{"compound": "fluorinated m-HfO2(-111) at a coverage of 18.3 F atoms nm⁻²", "system": "surface F atom (bonded to 2 Hf, and to Hf of the adsorbate; 0.7 Å below the adsorbate-free surface's top heavy atom) beside intact adsorbed HfCl4, surface concentration Γ = 0.76 nm⁻²", "method": "r2SCAN on r2SCAN+rVV10 geometries", "remark": "the surface is metastable, as it has a lower form; partly dissociated, with a bond stretched by over 18%; a bond of the surface opens", "Bader charge of F (ground state) [e]": -0.77, "Bader charge of F (with the core hole, counting its charge) [e]": -0.04}
{"compound": "dried a-SiO2 with strained, exposed Si atoms and 1.4 free OH groups per nm²", "system": "F atom (in CF2; bonded to C; one of 2 alike) of reacted CF2 (inserted into a surface Si-O bond), surface concentration Γ = 0.69 nm⁻²", "method": "r2SCAN on r2SCAN+rVV10 geometries", "remark": "one small patch, and a learned potential made the glass; the surface is metastable, as it has a lower form; other products may be lower", "Bader charge of F (ground state) [e]": -0.67, "Bader charge of F (with the core hole, counting its charge) [e]": 0.06, "adsorbate's gain of Bader electrons with the core hole (which overstates the charge transfer)": 0.27}
{"compound": "Si(100)-(2×1) with two H atoms per dimer, one at each end", "system": "F atom (in C4F5; bonded to C; F-C 1.31 Å; one of 4 alike) of reacted hexafluorobutadiene (split into C4F5 (on Si) and F (on Si)), surface concentration Γ = 0.85 nm⁻²", "method": "r2SCAN on r2SCAN+rVV10 geometries", "remark": "other products may be lower", "Bader charge of F (ground state) [e]": -0.66, "Bader charge of F (with the core hole, counting its charge) [e]": 0.07, "adsorbate's gain of Bader electrons with the core hole (which overstates the charge transfer)": 0.15, "range of the initial-state F 1s shifts over the like atoms (highest less lowest) [eV]": 0.24}
{"compound": "uncovered (0001) face of ruthenium", "system": "F atom (bonded to C, and to Ru of the surface; F-C 1.48 Å, F-surface Ru 2.24 Å) of intact adsorbed hexafluorobutadiene, surface concentration Γ = 0.99 nm⁻²", "method": "r2SCAN on r2SCAN+rVV10 geometries", "Bader charge of F (ground state) [e]": -0.62, "Bader charge of F (with the core hole, counting its charge) [e]": 0.00, "adsorbate's gain of Bader electrons with the core hole (which overstates the charge transfer)": 0.61}